DFT results

BaPbSn2O6 (Pmm2) by SevenNet-0 (machine-learned potential) => incompressibility 126 GPa